Computed values

Q: What does HSE06 give for Na2ZnSiSe4 (I-4) (at 4 GPa)?
A: The volume is 23 Å³/atom.

Task: estimate the HSE06 result for chalcopyrite GaCuTe2 (-1.5% uniaxial strain along [100]).
Answer: volume 28 Å³/atom

Task: estimate the PET-MAD-S 1.6 (machine-learned potential) result for Au3PSe4 (Pmn21).
Answer: lowest ω_opt(Γ) (< 0 if imaginary) -40.29 cm-1

Task: estimate the PET-OMat-S (machine-learned potential) result for TlPdSr (P-62m, no. 189).
Answer: volume 26 Å³/atom